Simulation summary

| Formula | Space group | Case | Functional | Remark | Result | lab value |
|---|---|---|---|---|---|---|
| SrCuO6I | P-31m | - | DFT (PBEsol) | - | energy relative to the P312 ordering 336.3 meV per atom | - |
| monoclinic Sb2SSeTe | C2/m | -1% biaxial strain in the (100) plane | r2SCAN+D3(BJ) | - | volume per atom 27.8 Å3/atom | - |
| ScGeBiTe4 | - | 2D form, +3% biaxial strain in its plane | DFT (PBEsol) | - | calculated direct band gap 0.782 eV | - |
| Rb2Ag2SnSe4 | C222 | - | PET-MAD-S 1.6 (machine-learned potential) | - | min. optical phonon freq. at Γ (imag. as negative) 16.14 cm⁻¹ | - |
| cubic MnNi2Li | Fm-3m | on the lattice of MnPd2Li | DFT (PBEsol) | - | elastic stiffness c12 29.05 GPa; elastic stiffness c44 51.52 GPa; maximum local spin moment 3.544 μ_B; Poisson's ratio (Voigt–Reuss–Hill average) 0.184; polycrystalline P-wave velocity 3.802 km/s; speed of sound (shear waves, polycrystal) 2.365 km/s | - |
| Na3Nb2S11 | C2/c | - | PET-OMAD-S (machine-learned potential) | - | volume per atom 23.8 Å3/atom | - |
| NiAl2S4 | C2/m | - | PET-OMat-S (machine-learned potential) | not the ground state | incompressibility 79 GPa | - |
| C2Cl16Si6 | P-1 | - | r2SCAN+D3(BJ) | doubtful | electron effective mass 1.39 m_e | - |
| orthorhombic Mo3VS8 | Pmm2 | - | r2SCAN+SOC | - | density of states N(E) averaged over approximately EF ± 0.4 eV 0.276 states/eV per atom | - |
| rhombohedral Ca2MgRhO6 | R-3 | -1.2% biaxial strain in the (0001) plane | DFT (r2SCAN) | not the ground state | net spin moment 0.30 μB per atom | - |
| monoclinic Y6CSb2S3 | C2/m | - | DFT (PBEsol) | - | formation energy from the elements -1.48 eV per atom | - |
| rhombohedral NiO | R-3m | -0.75% uniaxial strain along [1-100] | TM | - | maximum local spin moment 1.459 μ_B | unstrained NiO (rhombohedral, R-3m): ordered moment = 2 μB (for Ni, neutron diffraction) |
| rhombohedral ZrNb3Ru | R3m | - | MS-PBEl | doubtful: it includes the strain energy of another functional's geometry | formation energy from the elements -0.14 eV per atom | - |
| hexagonal La2O3 | - | +1.8% shear strain between [11-20] and [1-100] | r2SCANh | - | calculated direct band gap 5.220 eV; E_strained − E_unstrained 0.678 meV per atom; shear stress 0.793 GPa | La2O3 (C-form, Ia-3): optical gap = 5.6 eV (film, onset of strong absorption, UV absorption edge) |
| monoclinic C3H8ClNO4 | P2_1/c | at 1 GPa | PBEsol+D3(BJ) | - | calculated E_gap 6.48 eV | - |
| monoclinic Hf2TiS4Se2 | Cm | -0.5% biaxial strain in the (001) plane | r2SCAN+D3(BJ) | - | volume per atom 22.0 Å3/atom | - |
| monoclinic NiB2O4 | C2/c | spins parallel | PBE0-1/3 | - | maximum local spin moment 1.767 μ_B | - |
| Ca5Mn5O13 | P4/m | - | DFT (PBEsol) | not the ground state | formation energy from the elements -2.33 eV per atom | - |
| monoclinic HfTi2MoC2N2 | C2 | Imm2 order | TASK | - | density of states N(E) averaged over approximately EF ± 0.4 eV 0.325 states/eV per atom | - |
| orthorhombic Ag2InF5 | Cmcm | -1% biaxial strain in the (010) plane | DFT (PBEsol) | - | electron effective mass 0.48 m_e | - |
| monoclinic As2Se5 | C2/m | - | DFT (LDA) | doubtful: it includes the strain energy of another functional's geometry | formation energy from the elements 0.00 eV per atom | - |
| monoclinic Nb3Mo2WC2N4 | Cm | - | HSE12s | - | volume per atom 10.3 Å3/atom | - |
| monoclinic V2ReS6 | Cm | - | r2SCAN+D3(BJ) | - | a 5.428 angstrom; b 9.402 angstrom; c lattice constant 6.208 angstrom; calculated density 5.264 g/cm3; ⟨dNN⟩ 2.337 angstrom; conventional unit-cell parameter β 106.9 ° | - |
| trigonal Hf2SnS4Se2 | P-3m1 | - | revPBE0 | - | calculated E_gap 1.90 eV | - |